Calculated properties

According to r²SCAN+U, ScNiZnO4 (space group C2/c) (at a temperature of 300 K) has a lattice thermal conductivity along the a axis of 16 W m-1 K-1, a lattice contribution to the b-axis thermal conductivity of 16 W m-1 K-1 and a c-axis lattice thermal conductivity of 13 W m-1 K-1.
According to r²SCAN, TaGdNaKO5 (space group P4/nmm) (at a temperature of 300 K) has a lattice thermal conductivity along the a axis of 2.9 W m-1 K-1, a lattice contribution to the b-axis thermal conductivity of 2.9 W m-1 K-1 and a c-axis lattice thermal conductivity of 1.8 W m-1 K-1.
At the r²SCAN+rVV10 level, KNdGeS4 (space group P21) (at 300 K) shows a lattice thermal conductivity along the a axis of 1.3 W m-1 K-1, a lattice contribution to the b-axis thermal conductivity of 1.1 W m-1 K-1 and a c-axis lattice thermal conductivity of 0.62 W m-1 K-1.
At the r²SCAN level, Er3PrS6 (space group P21/m) (at a temperature of 300 K) shows a κph of 3.6 W m-1 K-1, a monoisotopic lattice thermal conductivity of 3.6 W m-1 K-1, a κ_lat (grain size 100 nm) of 2.3 W m-1 K-1, a lattice thermal diffusivity of 2.2 mm²/s, a constant-volume volumetric heat capacity ρc_v of 1.65 MJ/(m³ K) and an anharmonic linewidth/frequency (heat-capacity-weighted, %) of 1.7.
According to r²SCAN, ζ-vanadium(V) oxide (at a temperature of 300 K) has a lattice thermal conductivity along the a axis of 3.0 W m-1 K-1, a lattice contribution to the b-axis thermal conductivity of 7.8 W m-1 K-1 and a c-axis lattice thermal conductivity of 4.2 W m-1 K-1. As measured, V2O5 (Pmmn) has a thermal conductivity of 4.4 W/(m K) (298 K).
At the r²SCAN level, Al2S3 (aluminium sulfide) (space group R-3c) (at a temperature of 600 K) shows a κph of 5.2 W m-1 K-1, a monoisotopic lattice thermal conductivity of 5.2 W m-1 K-1, a κ_lat (grain size 100 nm) of 4.3 W m-1 K-1, a lattice thermal diffusivity of 2.2 mm²/s, a constant-volume volumetric heat capacity ρc_v of 2.31 MJ/(m³ K) and an anharmonic linewidth/frequency (heat-capacity-weighted, %) of 2.7.
At the r²SCAN+U level, SnCrGaO6 (space group P42nm) (at a temperature of 300 K) shows a κph of 6.2 W m-1 K-1, a monoisotopic lattice thermal conductivity of 6.2 W m-1 K-1, a κ_lat (grain size 100 nm) of 4.7 W m-1 K-1, a lattice thermal diffusivity of 2.1 mm²/s, a constant-volume volumetric heat capacity ρc_v of 2.96 MJ/(m³ K) and an anharmonic linewidth/frequency (heat-capacity-weighted, %) of 3.1.
At the r²SCAN level, sodalite (Al3Na4Si3O12Cl) (at a temperature of 300 K) shows a κph of 4.5 W m-1 K-1, a monoisotopic lattice thermal conductivity of 4.5 W m-1 K-1, a κ_lat (grain size 100 nm) of 2.8 W m-1 K-1, a lattice thermal diffusivity of 2.4 mm²/s, a constant-volume volumetric heat capacity ρc_v of 1.88 MJ/(m³ K) and an anharmonic linewidth/frequency (heat-capacity-weighted, %) of 2.4. In experiments on it, the thermal conductivity is 2.51 W/(m K) (sodalite, 298 K).
According to r²SCAN, Y2InSbO7 (space group Imma) (at 300 K) has a lattice thermal conductivity along the a axis of 2.7 W m-1 K-1, a lattice contribution to the b-axis thermal conductivity of 3.0 W m-1 K-1 and a c-axis lattice thermal conductivity of 2.3 W m-1 K-1.
At the r²SCAN+rVV10 level, NbFeS5 (space group P21/m) (at a temperature of 600 K) (remark: metallic, and in good metals electrons carry most of the heat; the lattice part leaves out scattering by electrons, so may be too high) shows a κph of 2.4 W m-1 K-1, a monoisotopic lattice thermal conductivity of 2.4 W m-1 K-1, a κ_lat (grain size 100 nm) of 2.0 W m-1 K-1, a lattice thermal diffusivity of 1.1 mm²/s, a constant-volume volumetric heat capacity ρc_v of 2.11 MJ/(m³ K) and an anharmonic linewidth/frequency (heat-capacity-weighted, %) of 4.0.
At the r²SCAN+rVV10 level, AlSiSe3 (space group P-31m) (at a temperature of 600 K) shows a lattice thermal conductivity along the a axis of 5.3 W m-1 K-1, a lattice contribution to the b-axis thermal conductivity of 5.3 W m-1 K-1 and a c-axis lattice thermal conductivity of 0.86 W m-1 K-1.
At the r²SCAN level, MgCdGe2P4 (space group I-4) (at 600 K) shows a lattice thermal conductivity along the a axis of 6.2 W m-1 K-1, a lattice contribution to the b-axis thermal conductivity of 6.2 W m-1 K-1 and a c-axis lattice thermal conductivity of 5.8 W m-1 K-1.
According to r²SCAN, BaCaSi (space group Pnma) (at 300 K) has a κph of 2.0 W m-1 K-1, a monoisotopic lattice thermal conductivity of 2.0 W m-1 K-1, a κ_lat (grain size 100 nm) of 1.3 W m-1 K-1, a lattice thermal diffusivity of 1.7 mm²/s, a constant-volume volumetric heat capacity ρc_v of 1.20 MJ/(m³ K) and an anharmonic linewidth/frequency (heat-capacity-weighted, %) of 2.0.
According to r²SCAN+rVV10, YLa3S6 (space group R-3) (at a temperature of 600 K) has a lattice thermal conductivity along the a axis of 2.0 W m-1 K-1, a lattice contribution to the b-axis thermal conductivity of 2.0 W m-1 K-1 and a c-axis lattice thermal conductivity of 1.6 W m-1 K-1.
According to r²SCAN+U, 6H-perovskite Ru2NiBa3O9 (at a temperature of 600 K) has a κph of 2.0 W m-1 K-1, a monoisotopic lattice thermal conductivity of 2.0 W m-1 K-1, a κ_lat (grain size 100 nm) of 1.8 W m-1 K-1, a lattice thermal diffusivity of 0.70 mm²/s, a constant-volume volumetric heat capacity ρc_v of 2.88 MJ/(m³ K) and an anharmonic linewidth/frequency (heat-capacity-weighted, %) of 4.2.
At the r²SCAN level, La2OSe2 (space group P21/c) (at a temperature of 300 K) shows a κph of 2.3 W m-1 K-1, a monoisotopic lattice thermal conductivity of 2.3 W m-1 K-1, a κ_lat (grain size 100 nm) of 1.7 W m-1 K-1, a lattice thermal diffusivity of 1.5 mm²/s, a constant-volume volumetric heat capacity ρc_v of 1.57 MJ/(m³ K) and an anharmonic linewidth/frequency (heat-capacity-weighted, %) of 2.0.